Calculated properties

aqueous conversion of [ZnCl(H2O)5]⁺ (octahedral, singlet) to [ZnCl(H2O)3]⁺ (tetrahedral, singlet), atom balance closed with H2O(liq); LC-ωPBE-D3(BJ)/SMD//B3LYP-D4 with no outer waters (remark: not checked against measurements); standard Gibbs free energy change at 25 °C: -6.0 kJ/mol
gaseous Nb(NEt2)5; PBE0-D3(BJ); dipole moment: 0.67 D; E(HOMO): -5.35 eV; calculated H-L gap: 4.72 eV; zero-point energy (ZPE): 1830.8 kJ/mol; absolute entropy at 298 K (standard state): 881 J/(mol K); strongest IR band position (harmonic): 2996 1/cm
ZnInGaO₄ (No. 160), assuming an ordered atomic arrangement; HSE06; In–O interatomic distance (6 closest O neighbours): 2.19 Å; spring constant along the In–O axis for each of the 6 nearest O atoms: 4.1 eV/Å²
the reaction SiH3Cl* → SiH3* + Cl* on Si/Ti-terminated C54-TiSi2(131) (axes a < b < c); rev-vdW-DF2 (remark: not checked against measurements); reaction energy with each species adsorbed separately: -1.11 eV
L12 HfIr₃; PBEsol (remark: not checked against measurements); λ_e-ph: 0.386; transport electron-phonon coupling constant λ_tr: 0.396; Allen-Dynes logarithmic average phonon frequency: 15.3 meV
gaseous GeMe3(StBu), name: (tert-butanethiolato)trimethylgermane; ωB97M-V//ωB97X-D3(BJ) (remark: not checked against measurements); VIE: 8.26 eV; adiabatic IE: 7.98 eV
gaseous GaH(NMe3), name: hydrido(trimethylamine)gallium; binary-encounter-Bethe (BEB) theory on Hartree-Fock orbitals with an ωB97M-V threshold (remark: not checked against measurements); total electron ionization (EI) cross-section maximum: 14.4 Å²; energy of the electron-impact ionisation cross-section maximum: 71 eV
t-Te, F_Te; HSE06 (remark: an unsure finite-size correction; spin-orbit coupling matters here, and is left out; a charge may not be stable; this method missed its lab check); (+1/0) CTL above the VBM: 0.22 eV; (+1/0) CTL below the CBM: 0.51 eV; (0/−1) CTL above the VBM: 0.25 eV; (0/−1) CTL below the CBM: 0.47 eV
amorphous In-Ga mixed oxide with a molar In-to-Ga ratio of 1:1, O atom (bonded to 2 In and 1 Ga; 3.83 Å from the defect) at interstitial H (charge -1; as H on metal; nearest metals Ga at 1.6 Å, In at 1.9 Å, Ga at 2.7 Å, In at 2.9 Å and Ga at 3.0 Å); r2SCAN (remark: such values missed their lab check; a learned potential made the glass; usually not the lowest form at this charge); ¹⁷O NMR quadrupolar coupling parameter C_Q: 5.38 MHz; asymmetry η_Q of the quadrupole coupling tensor: 0.22
beta-Si₃N₄, Ge_Si–C_N center, charge -1, on the N site with 3 Si at 1.73 to 1.74 Å, atom: Ge with 1 C at 1.80 Å and 3 N at 1.85 Å, part of the defect; HSE06 ΔSCF on r2SCAN geometries (remark: such values missed their lab check); Ge 2p core-level shift with respect to Ge_Si in the 0 charge state: -1.45 eV
interstitial H segregant at a Σ9 symmetric tilt grain boundary in BCC Mo (boundary plane (114), tilt axis [11̄0]), one H per 0.21 nm² of grain boundary, 0 K tensile test along the boundary normal without Poisson contraction, 36-site bicrystal, smallest width 4.5 Å, boundary separation 14 Å, strain referenced to the pristine bicrystal length, tensile positive; PBEsol; normal component of stress at 0% extension: -1.6 GPa; normal component of stress at 3% extension: 10.0 GPa; normal component of stress at 6% extension: 18.2 GPa; normal component of stress at 9% extension: 24.7 GPa; normal component of stress at 12% extension: 29.1 GPa; normal component of stress at 13.5% extension: 30.2 GPa
Hf₂Si₂O₅N₂ (amorphous), reaction Hf-O + H2O → Hf-OH + H-O of one molecule with one Hf-O bond, one representative scissile bond of 2.36 Å making angles of 91° and 124° at O, first shells: 6 O and 1 N around the attacked Hf, 3 Hf around the leaving O; transition-state theory on r2SCAN+rVV10 (remark: not checked against measurements; a learned potential made the glass; other bonds change too; the search is unsure in glasses with a metal; no tunnelling or back reaction); log₁₀ of the elementary-step rate constant in s⁻¹ once the molecule has reached the bond, at 400 °C: 4.1; log10 of the rate in s⁻¹, normalized per bond, at the equilibrium gas loading for 1 bar and 400 °C: -2.4; log₁₀ of the elementary-step rate constant in s⁻¹ once the molecule has reached the bond, at 900 °C: 7.8; log10 of the rate in s⁻¹, normalized per bond, at the equilibrium gas loading for 1 bar and 900 °C: 0.6
gaseous V(SH)3, name: tris(sulfanyl)vanadium; ωB97M-V//ωB97X-D3(BJ); negative-ion energy change on relaxing from the neutral's geometry: -0.50 eV
gas-phase reaction GeMe3(nPr) → GeMe3 + nPr; a collision-limit estimate on CCSD(T)//PBE0-D3(BJ) (remark: not checked against measurements); log10 of the upper-bound first-order rate constant (s⁻¹) in the high-pressure limit at 200 °C: -16.4; log10 of the upper-bound first-order rate constant (s⁻¹) in the high-pressure limit at 300 °C: -10.1; log10 of the upper-bound first-order rate constant (s⁻¹) in the high-pressure limit at 400 °C: -5.6
elementary step SiH₃* + * → SiH₂* + H* on Mo₃Si(110) with Si termination; rev-vdW-DF2 (remark: not checked against measurements); reaction energy with each species adsorbed separately: 0.09 eV
clean Co(0001) surface, surface Co atom (bonded to H and 9 Co, and to Ge of the adsorbate; 0.1 Å above the adsorbate-free surface's top heavy atom; one of 3 alike) beside reacted GeH4 (split into GeH (on Co) and 3 × H (on Co)), 1.19 nm⁻² coverage; RPBE ΔSCF on r2SCAN+rVV10 geometries (remark: its lab check passed, but had no case like this; its calibration, in a metal, may not carry over; other products may be lower; about the mean of a spin-split line); Fermi-referenced Co 2p3/2 XPS binding energy calibrated to a single measured peak: 778.19 eV